Simulation summary

We ran r²SCAN on a neutral Y-on-La antisite (YLa) in LaYAsSb (R3m) (28-atom cell, from the pure elements) and found that its formation energy is 0.23 eV.
We ran PBEsol on a neutral O vacancy (site 1 of 6) in MgSc2VO6 (P1) (30-atom cell, from the pure elements) and found that its formation energy is 5.47 eV.
We ran r²SCAN on a neutral vacancy on the Zr sublattice (VZr) (site 3 of 3) in Zr8CO3 (C2/m) (36-atom cell, from the pure elements) and found that its formation energy is 3.74 eV.
We ran HSE06 on a neutral In-on-Ga antisite (InGa) (site 3 of 3) in InGa6As7 (I-4m2) (28-atom cell, from the pure elements) (remark: doubtful: it includes the strain energy of another functional's geometry) and found that its formation energy is 0.38 eV.
When a neutral Pb vacancy in Sr3PbTe4 (P4/mmm) (32-atom cell, from the pure elements) is calculated with r²SCAN, the formation energy is 2.82 eV.
We ran HSE06 on the neutral Li interstitial (Li_i) in KBaVF6 (P3m1) (27-atom cell, from the pure elements) (remark: doubtful: it includes the strain energy of another functional's geometry) and found that its formation energy is -0.82 eV.
When a neutral Mn self-interstitial (Mn_i) in Ti2MnTe6 (P-3m1) (36-atom cell, from the pure elements) is calculated with LDA (remark: doubtful: it includes the strain energy of another functional's geometry), the formation energy is 0.15 eV.
When a neutral Al-on-Ag antisite (AlAg) in Mg3Ag2Al7 (R-3m) (48-atom cell, from the pure elements) is calculated with PBEsol+D3(BJ) (remark: doubtful: it includes the strain energy of another functional's geometry), the formation energy is 0.72 eV.
When a neutral Pd vacancy (site 5 of 5) in MgSc3Pd12 (P4/mmm) (32-atom cell, from the pure elements) is calculated with PET-OMat-S (machine-learned potential), the formation energy is 1.36 eV.
When a neutral Hf-on-Ir antisite (HfIr) in Sc2HfIr2 (P-3m1) (45-atom cell, from the pure elements) is calculated with PBEsol, the formation energy is 4.42 eV.
When a neutral Mn-on-Sb antisite (MnSb) in CrMnSb2O8 (Cmmm) (24-atom cell, from the pure elements) is calculated with PBEsol (remark: not the ground state), the formation energy is -0.86 eV.
When a neutral Hg vacancy in HgSb2 (P-3m1) (27-atom cell, Sb-rich) is calculated with PBEsol, the formation energy is 0.41 eV.
We ran HSE06 on a neutral vacancy on the Sr sublattice (VSr) in SrCaMgPAs (Cmc21) (60-atom cell, from the pure elements) (remark: doubtful: it includes the strain energy of another functional's geometry) and found that its formation energy is 5.35 eV.
We ran mBEEF on a neutral vacancy on the Cu sublattice (VCu) in TiIrCuAl (F-43m) (32-atom cell, from the pure elements) (remark: doubtful: it includes the strain energy of another functional's geometry) and found that its formation energy is 0.60 eV.
When a neutral Sb-on-Pt antisite (site 1 of 5) in LaPt5Sb (P-1) (42-atom cell, from the pure elements) is calculated with PBEsol, the formation energy is -0.06 eV.
We ran PBEsol+D3(BJ) on a neutral vacancy on the In sublattice (VIn) (site 5 of 5) in In5GaP2As4 (P3m1) (48-atom cell, from the pure elements) (remark: doubtful: it includes the strain energy of another functional's geometry) and found that its formation energy is 3.30 eV.